Pd/Si-terminated Fe2P-type Pd2Si(0001) with 12.4 O atoms per nm², deposited at random and annealed, mean of 2 samples, cut with its top layer 1.75 Å above the next (Pd/Si) layer, termination variant 1, 145 Å² surface cell by r2SCAN meta-GGA (remark: some of the deposited atoms didn't stay) -> mean Pd-O bond length between added atoms and the substrate 2.23 Å, mean Si-O bond length between added atoms and the substrate 1.65 Å